Simulation summary

NH3 adlayer on the Pt(111) surface, cell cross-section 1.29 nm^2 | harmonic free energies on rev-vdW-DF2 (remark: rough, and ignores reactions) | equilibrium adlayer density at 200 °C in 10 Pa NH3 0.8 per nm² | equilibrium adlayer density at 300 °C in 10 Pa NH3 0.0 per nm² | equilibrium adlayer density at 400 °C in 10 Pa NH3 0.0 per nm²
gaseous Ru(MeCp)(dmpd), name: (2,4-dimethylpentadienyl)(methylcyclopentadienyl)ruthenium | ωB97M-V//ωB97X-D3(BJ) (remark: not checked against measurements; the ion is at best metastable) | adiabatic electron affinity (anion optimises to a rearranged structure) -0.56 eV | anion vertical detachment energy (after anion rearrangement) 1.07 eV
amorphous GaZnO_x (Ga/Zn = 1/2), Zn atom (bonded to 4 O; to 5 O without the defect; 3.85 Å from the defect) at an O vacancy (charge 0; the missing O was bonded to 2 Ga and 1 Zn; nearest metals Ga at 1.6 Å, Ga at 1.6 Å, Zn at 2.9 Å, Zn at 3.4 Å and Zn at 3.4 Å) | HSE06 on r2SCAN geometries (remark: such values missed their lab check; a learned potential made the glass; includes a lasting rearrangement of the glass) | ⁶⁷Zn quadrupolar coupling constant C_Q -25.5 MHz
amorphous TiO2 with 4.1 OH per nm², reaction O-H* + Ru(C6H6)(chd) → O-Ru(chd)(C6H6·H)* (Ru(C6H6)(chd) = (benzene)(1,3-cyclohexadiene)ruthenium), 1.46 nm² cell, gas at 10 Pa | transition-state theory on rev-vdW-DF2//r2SCAN+rVV10 (remark: this method missed its lab check on sticking probabilities; a lower path may exist; one patch of a glass that a learned potential made; with estimated vibrations) | log k (base 10, k in s⁻¹) for the surface reaction from the adsorbed state at 250 °C -0.1